First-principles data

* amorphous gallium zinc oxide with an atomic Ga:Zn ratio of 1:5, O atom (bonded to 1 Ga and 3 Zn; 3.00 Å from the defect) at an O vacancy (charge 0; the missing O was bonded to 2 Ga and 1 Zn; nearest metals Ga at 1.3 Å, Ga at 1.5 Å, Zn at 2.6 Å, Zn at 3.1 Å and Zn at 3.1 Å): HSE06 on r²SCAN geometries (remark: such values missed their lab check; a learned potential made the glass) ¹⁷O quadrupole coupling C_Q (eQV_zz/h) 1.38 MHz
* N_O near the SiO₂/GaN polar-face interfaces, 6.0 Å into the amorphous SiO2 from interface 2, the N face, (000-1), of GaN against SiO2, at a site bonded to 2 Si, Fermi level at the VBM of GaN, against N2 molecules and O2 molecules: DFT-HSE06 (remark: one site in one model; not checked against measurements) formation energy of the +1 charge state 4.74 eV, formation energy of the 0 charge state 5.18 eV, formation energy of the -1 charge state 8.03 eV
* the aqueous cleavage of the In-O bond of In(OH)2(H2O)-OSi(OH)3 (a cluster model of a silicate of In) by F⁻, 3 further explicit waters, etchant at 1 mol/L, a path on which the metal first binds the new group: PBE0-D3(BJ)/SMD//B3LYP-D4 (remark: this method missed its lab check; includes the metal's uptake of water; the metal may hold too few waters; forms with a further bridge, which can be much lower, were left out) ΔG_RC relative to isolated reactants (T = 25 °C) -13.4 kJ mol⁻¹, ΔG‡(TS1) vs. separated reactants (In–F formation, 25 °C) -3.6 kJ mol⁻¹, relative Gibbs energy of TS2 (2 H transfers, 25 °C, separated reactants = 0) -5.5 kJ mol⁻¹
* gas-phase protolysis Ti(N(CH3)2)3Cp + CH3OH → Ti(N(CH3)2)3(CH3O) + CpH: ωB97M-V//ωB97X-D3(BJ) (remark: this method missed its lab check on activation energies; part of the path wasn't followed, so the barrier may be higher) enthalpy of the singlet transition state relative to the separated reactants at 298 K 64.9 kJ mol⁻¹
* 4H-SiC:Zn (P63mc, 1.56% of Si sites, [Zn] = 7.6×10²⁰ cm⁻³), ordered neutral h-site dopants, 4 C neighbors, undoped-host lattice (r2SCAN), site sym. 3m, w/o SOC: TASK on r²SCAN geometries (remark: not checked against measurements; another form is close in energy, and other methods may prefer it; the valence band edge is ill-defined) doping-induced energy shift of the lowest VBM sublevel, majority spin -0.252 eV, spectral weight of the lowest component of the split valence band maximum in the majority-spin channel 27 %, doping-induced shift of the second-lowest level of the split valence band edge (majority spin) 0.114 eV, majority-spin spectral weight of the second-lowest VBM sublevel 70 %
* gas-phase silylation Rh(hfac)(CO)2 + SiH2Cl2 → Rh(SiHCl2)(CO)2 + Hhfac, Hhfac: hexafluoroacetylacetone (enol), hfac: hexafluoroacetylacetonate: transition-state theory with Eckart tunneling on ωB97M-V//ωB97X-D3(BJ) (remark: not checked against measurements) decadic logarithm of the reaction rate constant in cm³ per molecule per second at 100 °C in the high-pressure limit -27.6, decadic logarithm of the reaction rate constant in cm³ per molecule per second at 200 °C in the high-pressure limit -24.9, decadic logarithm of the reaction rate constant in cm³ per molecule per second at 300 °C in the high-pressure limit -23.1, decadic logarithm of the reaction rate constant in cm³ per molecule per second at 400 °C in the high-pressure limit -21.8
* α-cristobalite SiO₂(101) slab with 4.9 single Si–OH groups per square nanometer of surface, reaction O-GaEt(OH)* + H2O → O-Ga(OH)2* + C2H6 (co-reactant's ligand exchange; following O-H* + GaEt3 → O-GaEt2* + C2H6 and then O-GaEt2* + H2O → O-GaEt(OH)* + C2H6; the grafted Ga is bonded to one O and one OH of the surface), 1.63 nm² supercell: transition-state theory on r²SCAN+rVV10 (remark: this method missed its lab check on barriers; a higher saddle may lie on the way) log10 of the pseudo-first-order rate constant (s⁻¹) for reaction of a free site with the gas at 1 Torr and 200 °C -6.1, log10 of the pseudo-first-order rate constant (s⁻¹) for reaction of a free site with the gas at 1 Torr and 300 °C -4.6, log10 of the pseudo-first-order rate constant (s⁻¹) for reaction of a free site with the gas at 1 Torr and 400 °C -3.6, log10 surface reaction rate constant (s⁻¹, from the adsorbed state, 100 °C) -9.8, log10 surface reaction rate constant (s⁻¹, from the adsorbed state, 200 °C) -4.8, log10 surface reaction rate constant (s⁻¹, from the adsorbed state, 300 °C) -1.6
* Si₃Ge:S (P-4m2, [S] = 7.5×10²⁰ cm⁻³, 6.25% of Ge sites), atomically ordered alloy, regular array of charge-neutral dopants, local symmetry -42m, undoped lattice constants from r2SCAN: DFT-r2SCAN (remark: not checked against measurements) average first-shell distance around sulfur 2.465 Å, distance of S from the ideal lattice position 0.00 Å, mean bond distance between the atom to be replaced and its first neighbours in the perfect host crystal 2.396 Å
* bare Co(0001) surface, ordered monolayer of the phosphonic acid C7H9O3P (R-PO(OH)2 → RPO3H* + ½ H2, R = benzyl), grafting density 3.81 molecules/nm², 2 per simulation cell: rev-vdW-DF2 (remark: not checked against measurements) grafting energy per molecule from the vapour onto the ungrafted surface (favourable when negative) -2.13 eV, energy change per unit area on reaction of the gas with the uncoated surface (negative if energy is released) -8.1 eV/nm², work function of the bare surface 5.23 eV
* HfZrO₄ (Pc), W_Hf–Hᵢ center, polar orthorhombic phase, Hf and Zr in alternate (001) planes, charge +1, spin 1, about C1 symmetry, nucleus: W with 7 O at 2.03 to 2.21 Å and 1 H at 2.41 Å, part of the defect and with the most spin: DD-PBE0 on HSE06 geometries atomic spin population (Voronoi partitioning) 1.504 electrons
* unsupported 6-cation-layer (100) slab cleaved from ferroelectric o-Hf₀.₅Zr₀.₅O₂ (Pca21), polar axis c, Hf and Zr in alternate planes, 1×2 cell, bare, doped with 1 Ta for Hf and 1 N for O per 51 Å² cell, dopants in the second cation layer at the face with the lower vacuum level before doping: LDA on r²SCAN+rVV10 geometries (remark: the same calculation in r2SCAN+rVV10 missed its lab check; the doped film is only metastable; the doped film is only metastable with the dopants in the middle) E_seg (vs. film center, < 0 favorable) -0.129 eV per Ta
* supported Mg_2 cluster on SiC(0001) (4H polytype, one terminal H on every top Si site), energetically preferred flat adsorption geometry: r²SCAN+rVV10 shortest Mg-Mg bond length in the cluster 3.44 Å, d_min to surface H 3.27 Å, net Bader charge of the cluster 0.10 e, cluster-projected net spin moment, Hirshfeld scheme 0.0 Bohr magnetons, E_adh, frozen free-cluster reference (positive = bound) 0.24 eV
* rutile GeO₂, substitutional vanadium impurity at the Ge site, ground-state configuration in each charge state: DFT-HSE06 (remark: not checked against measurements) E(0/−1) - E_VBM 2.71 eV, pressure derivative of the (0/-1) level position above the valence-band maximum 20 meV/GPa, pressure dependence of the (0/-1) level depth below E_C, d(E_C − E_T)/dP 33 meV/GPa
* W (Im-3m), ordered alloy formed by replacing 1 out of every 16 W atoms with Sc, neutral W₁₅Sc supercell, space group Pm-3m, uniaxial tension along [100], transverse stresses relaxed: DFT-PBEsol tensile stress (true) at 1% extension 3.88 GPa, tensile stress (true) at 2.5% extension 9.27 GPa, tensile stress (true) at 5% extension 16.9 GPa, tensile stress (true) at 7.5% extension 22.5 GPa, tensile stress (true) at 10% extension 26.1 GPa, tensile stress (true) at 12.5% extension 28.6 GPa
* a bilayer of PtSSe (Se-Pt-S from the bottom) on ZrS2 in AbC AcB stacking, sites lettered from the bottom, anions in capitals, strained to a common lattice: HSE06-D3(BJ) on r²SCAN+rVV10 geometries (remark: not checked against measurements) electrostatic potential of the top vacuum region relative to the bottom one -762.7 mV
* clean Ru(0001) surface, N atom (bonded to 2 C and Zr, and to Ru of the surface; one of 2 alike) of intact adsorbed ZrCp(NMe2)3, adsorbate coverage of 0.99 per nm²: r²SCAN on r²SCAN+rVV10 geometries (remark: partly dissociated, with a bond stretched by over 18%) Q_Bader of N (ground state) -1.23 e, net Bader charge of the core-ionized nitrogen atom, core-hole charge included -1.20 e, screening electrons gained by the adsorbate with the core hole (Bader count, which overstates charge transfer) 0.70
* V_O near the interfaces of a HfO₂/SiO₂ bilayer on Si(001), d = 3.6 Å on the amorphous HfO₂ side of interface 3 (second SiO₂/HfO₂ interface), coordinated by 3 Hf: DFT-HSE06 (remark: one site in one model) net spin magnetic moment in charge state 0 0.00 Bohr magnetons, shortest Hf-Hf distance across the vacancy in charge state 0 3.11 Å
* Ni₂Al₃(01-12) (P-3m1), D5₁₃, 15.9-Å slab, 1×1 supercell, relaxed, cut through a 1.83 Å gap between atomic planes, Ni+Al-terminated on both surfaces, Ni atom 0.31 Å deeper than the outermost atom: DFT-r2SCAN (remark: the indices depend on the axes' setting, which may be turned 180° about c from the usual one) outward displacement from the ideal bulk position -0.06 Å, in-plane shift Δr_∥ from the bulk lattice site 0.00 Å, Bader effective charge Q -2.07 e, nearest Ni–Al separation 2.354 Å
* interstitial F in amorphous Ga-Zn oxide (Ga:Zn = 2:1), charge -1, as a fluoride ion, with F bonded to Zn at 1.97 Å, Ga at 2.09 Å: DFT-r2SCAN (remark: a learned potential made the glass) wavenumber of the highest harmonic normal mode of the defect in a frozen host 436 1/cm, Bader charge on that F atom -0.81 e
* reaction Ni(iPr-amd)2* → Ni(iPr-amd)* + iPr-amd* on Ni/Si-terminated NiSi(111) precovered with 1.3 N(CH3)2 per nm², 1.54 nm² cell, iPr-amd: N,N'-diisopropylacetamidinate: rev-vdW-DF2 (remark: this method missed its lab check on clean surfaces' barriers; the layer rearranges into a higher form than its reference, and a lower one may exist; the surface itself rearranges; DFT didn't follow the whole path) barrier height from the adsorbed reactant to the transition state 0.57 eV
* monoclinic Ga₂O₃, K_Ga, octahedral Ga position, defect charge -2, N_defect = 1 x 10^20 cm^-3, carrier scattering of phonons omitted: HSE06 (partly with r²SCAN force constants) + T-matrix and Boltzmann transport (remark: the same calculation in r2SCAN missed its lab check on dopants that give free carriers; the defect's scattering is probably a little low; the longest shear waves are probably too slow) mean phonon-defect scattering rate τ⁻¹ at a frequency of 1 THz 0.60 ns⁻¹
* bare Ni(111), ordered monolayer of the alcohol C10H5F17O (R-OH → RO* + ½ H2, R = 1H,1H,2H,2H-perfluorodecyl), 2.4 molecules per nm², 1 per cell: optB88-vdW on rev-vdW-DF2 geometries (remark: not checked against measurements; uncertain by about 0.2 μB) change in slab spin moment due to the molecular overlayer (ferromagnetic state) 0.0 μB per molecule
* InP (F-43m), In vacancy sitting at the P core of a Lomer edge dislocation, Burgers vector 1/2⟨110⟩, line along ⟨110⟩, glide plane (001), core structure: 5/7 ring, one defect per 16.7 Å of line: DFT-r2SCAN (remark: the crystal between the cell's cores is strongly sheared; a neighbour fills the vacancy at the core or in the bulk) distance r from the core center, most stable site, charge state +1 3.4 Å
* reaction W(cyclo[CCHCHCHCHCH])* → W* + cyclo[CCHCHCHCHCH]* on Si-terminated tetragonal WSi2(112) precovered with 14.5 Si per nm², surface cell area 1.24 nm²: rev-vdW-DF2 (remark: this method puts whole depositions too far uphill; the surface itself rearranges; the layer rearranges into a higher form than its reference, and a lower one may exist; an adsorbed state may be short-lived; the layer rearranges into a lower form than its reference; the search may have missed a lower arrangement of the layer) reaction energy relative to isolated adsorbed species, without coadsorbate interactions -0.02 eV